Simulation summary

Q: What does r²SCAN+rVV10 give for the reaction O-W(NtBu)2(NMe2)* + H2O → O-W(NtBu)2(OH)* + HNMe2 (co-reactant's ligand exchange; following O-H* + W(NtBu)2(NMe2)2 → O-W(NtBu)2(NMe2)* + HNMe2; the grafted W is bonded to one O of the surface) on α-cristobalite SiO$_2$(101) with single silanols (one OH per surface Si) at 4.9 per nm² (1.63 nm² cell)?
A: The ZPE contribution to the surface reaction barrier E$_a$, referenced to the adsorbed reactant is -0.05 eV, the ZPE contribution to the saddle-point energy relative to the separated reactants is 0.05 eV, the ZPE(adsorbed state before reaction) − ZPE(separated reactants) is 0.10 eV and the ΔE$_{ZPE}$ of the overall reaction, from separated reactants to separated products is 0.09 eV.

Task: estimate the r²SCAN+rVV10 result for the reaction H(g) + Cl* → HCl(g) (abstraction by a radical) at a surface Si atom that is rebonded to a step on Si(001)-(2×1)-Cl surface with SB steps (rebonded) (4.73 nm² cell).
Answer: ZPE contribution to the surface reaction barrier E$_a$, referenced to the adsorbed reactant 0.00 eV, ZPE contribution to the saddle-point energy relative to the separated reactants 0.02 eV, ZPE(adsorbed state before reaction) − ZPE(separated reactants) 0.02 eV and ΔE$_{ZPE}$ of the overall reaction, from separated reactants to separated products 0.14 eV